Ni<sub>2</sub>O<sub>14</sub>PbRe<sub>2</sub>Te [P3, no. 143], start: r²SCAN
functional: G0W0@r2SCAN
r2SCAN+G0W0 band gap: 3.03 eV
smallest direct QP gap between same-spin bands from single-shot GW on r2SCAN: 3.12 eV
energy separation between spin-up and spin-down conduction band edges from one-shot GW on r2SCAN: 0.00 eV
valence band edge spin splitting (G0W0 on r2SCAN): 0.12 eV